{"formula": "CoHfNi2", "sg": "P4/mmm, #123", "xc": "r2SCAN", "Fermi-level DOS projected onto Hf 5d orbitals (per eV per Hf atom)": 0.095, "Fermi-level DOS projected onto Co 3d orbitals (per eV per Co atom)": 0.87, "Fermi-level DOS projected onto Ni 3d orbitals (per eV per Ni atom)": 0.50}